VAlN2 (20-21) surface in P6_3/mmc by DFT (r2SCAN) (remark: may be polar) -> γ_surf 2.66 J/m2
LaSiAsO6 in P312 by DFT (r2SCAN) -> volume per atom 11.7 Å3/atom
CuY3SiSe7 in P6_3 by hybrid DFT (HSE06) -> calculated energy gap 2.39 eV
Sn9Sb6OSe2 in Cm by DFT (r2SCAN) -> magnetic moment 0.00 Bohr magnetons per atom
Ni4CaB (10-11) surface in P6/mmm, NSP calculation by DFT (PBEsol) -> work function 3.73 eV
Ga2GeO5 in Pnnm by hybrid DFT (HSE06) -> calculated direct band gap 4.50 eV, density 4.92 g/cm3, energy above the convex hull of competing phases -4 meV/atom [lab value: density 4.98 g/cm³]
Mo5Ge3 (101) surface in I4/mcm by DFT (r2SCAN) -> work function 4.41 eV
HZO (HfZrO4) in Cmmm, (100) face by DFT (r2SCAN) -> VBM depth below vacuum 7.42 eV
Tl2Zr3B4 (0001) surface in P-6m2 by DFT (r2SCAN) -> work function 4.26 eV
wurtzite beryllium telluride in P6_3mc by HSE06 with spin-orbit coupling where it matters, averaged at 300 K, over all directions -> avg. mh* at the HSE06 level 0.38 m_e
manganese metagermanate (MnGeO3) in C2/c by hybrid DFT (HSE06) -> calculated direct band gap 2.91 eV, density 4.86 g/cm3, energy above the convex hull of competing phases -16 meV/atom [lab value: MnGeO3 (orthopyroxene (enstatite type), Pbca): density 4.777 g/cm³ (X-ray lattice constants)]
Mn5O4 in Cm by DFT (r2SCAN) -> density 5.44 g/cm3, energy above the convex hull of competing phases 158 meV/atom, energy of cohesion 4.60 eV per atom
B2 GaRh (110) surface in Pm-3m, sites: 2 by RPA, on RPBE's structures -> RPA adsorption energy of H -0.19 eV
Ru2RhGe3 in P212121, (210) surface by DFT (r2SCAN) -> work function 4.90 eV
Cu4Si4As4SeS3 in Cm by hybrid DFT (HSE06) -> calculated energy gap including spin-orbit interaction 1.22 eV, density 4.43 g/cm3, energy above the convex hull of competing phases 2 meV/atom
Cu5AgGe5BO18 in P1 by r2SCAN+U -> magnetic moment 0.00 Bohr magnetons per atom